First-principles data

orthorhombic CdZnF4 in Cmmm, orthorhombic, under an applied pressure of 12 GPa by DFT (PBE) → lowest optical-branch frequency at the BZ center (negative for an imaginary mode) -96.12 cm⁻¹
Rb4HfSe4 in P-43m by DFT (PBEsol) → lowest optical-branch frequency at the BZ center (negative for an imaginary mode) 26.99 cm⁻¹
Fe2CoNi2 in R-3m by EAM (force field) → lowest optical-branch frequency at the BZ center (negative for an imaginary mode) 69.55 cm⁻¹
Ga2AlPAs2 in Pm by GFN1-xTB (tight binding) → lowest optical-branch frequency at the BZ center (negative for an imaginary mode) 44.94 cm⁻¹
rhombohedral GaVCGe in R3m, rhombohedral by PET-OMAD-S (machine-learned potential) → lowest optical-branch frequency at the BZ center (negative for an imaginary mode) 42.62 cm⁻¹
tetragonal Cd2SSe in P-4m2, tetragonal, under +1.2% shear between [100] and [001] by Stillinger-Weber (force field) → lowest optical-branch frequency at the BZ center (negative for an imaginary mode) 118.1 cm⁻¹
orthorhombic barium metaplumbate by PET-OMAD-S (machine-learned potential) → lowest optical-branch frequency at the BZ center (negative for an imaginary mode) 59.07 cm⁻¹
trigonal PbSn2SSe2 in P-3m1, trigonal, -2.4% (11-20) biaxial strain by PET-OMat-S (machine-learned potential) → lowest optical-branch frequency at the BZ center (negative for an imaginary mode) -36.05 cm⁻¹
trigonal Ga6As2PSb3 in P31m, trigonal by SevenNet-l3i5 (machine-learned potential) → lowest optical-branch frequency at the BZ center (negative for an imaginary mode) 58.93 cm⁻¹
rhombohedral GaBAs2 in R3m, rhombohedral, in the unit cell of GaBP2 by SevenNet-0 (machine-learned potential) → lowest optical-branch frequency at the BZ center (negative for an imaginary mode) 79.78 cm⁻¹
tetragonal Al2NP in P-4m2, tetragonal, +2.4% biaxial strain in (110), no Poisson relaxation by DFT (PBE) → lowest optical-branch frequency at the BZ center (negative for an imaginary mode) 205.0 cm⁻¹
TaWGa6 in C2/m by SevenNet-l3i5 (machine-learned potential) → lowest optical-branch frequency at the BZ center (negative for an imaginary mode) 50.83 cm⁻¹
Pb2SeTe in R-3m by DFT (r2SCAN) → lowest optical-branch frequency at the BZ center (negative for an imaginary mode) 23.50 cm⁻¹
FeSe, sheet, +1.5% biaxial strain in its plane by PET-OMat-S (machine-learned potential) → lowest optical-branch frequency at the BZ center (negative for an imaginary mode) 122.9 cm⁻¹
MnZnOS in P3m1, -2.25% uniaxial strain along [0001], other dimensions held by SevenNet-l3i5 (machine-learned potential) → lowest optical-branch frequency at the BZ center (negative for an imaginary mode) 77.18 cm⁻¹
tetragonal ScPbSe2I in I-4m2, tetragonal by MACE-MPA-0 (machine-learned potential) → lowest optical-branch frequency at the BZ center (negative for an imaginary mode) 31.28 cm⁻¹
tetragonal TiO2 (titanium dioxide) in P42/nmc, tetragonal, under an applied pressure of 8 GPa by PET-MAD-S 1.6 (machine-learned potential) → lowest optical-branch frequency at the BZ center (negative for an imaginary mode) -96.51 cm⁻¹
monoclinic HfZrNb2O8 in Pm, monoclinic by MACE-MPA-0 (machine-learned potential) → lowest optical-branch frequency at the BZ center (negative for an imaginary mode) 23.15 cm⁻¹
wurtzite magnesium oxide in P63mc, hexagonal by DFT (r2SCAN) → lowest optical-branch frequency at the BZ center (negative for an imaginary mode) 197.5 cm⁻¹, ε_∞ (isotropic average) 2.820 [experimental value: MgO (phase not stated): electronic permittivity = 2.95 (optical frequencies)]
BO2N, sheet, uniaxial strain of +1% in the sheet plane, transverse to the shortest primitive vector, no Poisson relaxation by DFT (PBEsol) → lowest optical-branch frequency at the BZ center (negative for an imaginary mode) 201.3 cm⁻¹
Sn2CdSeTe2 in P3m1, on the lattice of Sn2GeSeTe2 by PET-OMat-S (machine-learned potential) → lowest optical-branch frequency at the BZ center (negative for an imaginary mode) 35.56 cm⁻¹
wurtzite boron nitride, uniaxial ε_[11-20] = -3%, ε_⊥ = 0 by DFT (PBEsol) → lowest optical-branch frequency at the BZ center (negative for an imaginary mode) 468.6 cm⁻¹, ε_∞ (isotropic average) 4.631 [experimental value: unstrained BN (phase not stated): electronic permittivity = 4.5]
hexagonal VAl in P-6m2, hexagonal, +4.5% (0001) biaxial strain by PET-OMat-S (machine-learned potential) → lowest optical-branch frequency at the BZ center (negative for an imaginary mode) 190.0 cm⁻¹
SnZnO2 in P4/nmm by DFT-LDA → lowest optical-branch frequency at the BZ center (negative for an imaginary mode) -121.0 cm⁻¹